Calculated properties

Calculations on MgCd3Se4 in R3m with r2SCAN meta-GGA yield a lowest optical phonon at the zone centre (negative if imaginary) of 28.50 cm⁻¹, a mean lattice thermal conductivity at 300 K of 6.197 W/(m K), a lattice thermal conductivity across the c axis at 300 K of 6.912 W/(m K) and a mean lattice thermal conductivity at 300 K with a single isotope of each element of 6.366 W/(m K). Calculations on HP1-SiS2 in P21/c (under 4 GPa) with DFT-LDA yield a lowest optical phonon at the zone centre (negative if imaginary) of 91.86 cm⁻¹. Calculations on CdHgZn3Se5 in R3m with r2SCAN meta-GGA yield a lowest optical phonon at the zone centre (negative if imaginary) of 21.41 cm⁻¹ and a lattice thermal conductivity across the c axis at 300 K of 2.569 W/(m K). With MACE-MPA-0 (machine-learned potential), we obtain for TiCr5 in C2/m a lowest optical phonon at the zone centre (negative if imaginary) of 165.7 cm⁻¹. With r2SCAN meta-GGA, we obtain for Cs4Br3I in Cmmm a lowest optical phonon at the zone centre (negative if imaginary) of 22.05 cm⁻¹, a mean electronic relative permittivity of 2.495 and a long-wavelength refractive index (mean over directions) of 1.580. With PET-OMat-S (machine-learned potential), we obtain for LaAg3Zn in Cm a lowest optical phonon at the zone centre (negative if imaginary) of 36.50 cm⁻¹. Calculations on Sn4GeTe5 in I4 with DFT (PBEsol) yield a lowest optical phonon at the zone centre (negative if imaginary) of 28.52 cm⁻¹. With DFT-LDA, we obtain for wurtzite BP in P63mc (ε_biax = +2.25% in the (11-20) plane, all other strains zero) a lowest optical phonon at the zone centre (negative if imaginary) of 216.7 cm⁻¹. Calculations on Hg2AsI2 in P-1 (at 6 GPa) with rVV10 yield a lowest optical phonon at the zone centre (negative if imaginary) of 26.58 cm⁻¹. Calculations on InS in R-3m (+4.5% [11-20]/[0001] shear strain) with rVV10 yield a lowest optical phonon at the zone centre (negative if imaginary) of 43.54 cm⁻¹. With PET-MAD-S 1.6 (machine-learned potential), we obtain for BeZnSi2Bi4 in I-4 a lowest optical phonon at the zone centre (negative if imaginary) of 48.57 cm⁻¹. Calculations on Sr3PdAs4 in Immm (ε_biax = +2.4% in the (001) plane, all other strains zero) with MACE-MPA-0 (machine-learned potential) yield a lowest optical phonon at the zone centre (negative if imaginary) of 59.67 cm⁻¹. Calculations on BaIr2Ni in R3m with r2SCAN meta-GGA yield a lowest optical phonon at the zone centre (negative if imaginary) of 45.22 cm⁻¹. With HSE06 hybrid DFT, we obtain for ZrAgGa2 in P4/mmm (under 1.5 GPa) a lowest optical phonon at the zone centre (negative if imaginary) of 95.93 cm⁻¹. With r2SCAN meta-GGA, we obtain for ZrSnO4 in I-4m2 a lowest optical phonon at the zone centre (negative if imaginary) of 146.1 cm⁻¹, a mean lattice thermal conductivity at 300 K of 19.58 W/(m K), a lattice thermal conductivity across the c axis at 300 K of 23.38 W/(m K), a lattice thermal conductivity along the c axis at 300 K of 11.98 W/(m K) and a mean lattice thermal conductivity at 300 K with a single isotope of each element of 19.92 W/(m K). Calculations on Ti5S2Se6Te2 in P3m1 (-1% (0001) biaxial strain) with r2SCAN+rVV10 yield a lowest optical phonon at the zone centre (negative if imaginary) of 15.59 cm⁻¹. Calculations on Ti2Co2Cu in Immm (in the Ti2Co2Al lattice) with EAM (force field) (remark: doubtful: it relaxed to a cell whose proportions differ from the given one's by over 8%) yield a lowest optical phonon at the zone centre (negative if imaginary) of -76.68 cm⁻¹. Calculations on InAl4P4Sb in R3m (ε_[11-20] = -3%, uniaxial) with DFT (PBEsol) yield a lowest optical phonon at the zone centre (negative if imaginary) of 37.30 cm⁻¹. With HSE06 hybrid DFT, we obtain for Cd3ZnTe4 in Pmm2 a lowest optical phonon at the zone centre (negative if imaginary) of 36.20 cm⁻¹. With DFT (PBEsol), we obtain for HfRuCoSi in F-43m a lowest optical phonon at the zone centre (negative if imaginary) of 197.8 cm⁻¹. With r2SCAN meta-GGA, we obtain for Ag2InSnSb2 in R3m (-1.5% uniaxial strain along [0001]) a lowest optical phonon at the zone centre (negative if imaginary) of 33.11 cm⁻¹. Calculations on TlPbTeCl in R3m with PET-OMAD-S (machine-learned potential) yield a lowest optical phonon at the zone centre (negative if imaginary) of 41.05 cm⁻¹. With Stillinger-Weber (force field), we obtain for Cd3HgS2Se2 in R3m (+1% biaxial strain in the (10-10) plane) a lowest optical phonon at the zone centre (negative if imaginary) of 45.97 cm⁻¹. With DFT (PBEsol), we obtain for PbCdSn2Sb4 in I-4 a lowest optical phonon at the zone centre (negative if imaginary) of 16.43 cm⁻¹.